First-principles data

We ran r2SCAN+rVV10 on tetragonal PrOI(001) with a tetragonal Hf3Ge2(100) overlayer and found that its d_min (film–substrate) is 2.88 Å and its interface dipole is 0.31 eV.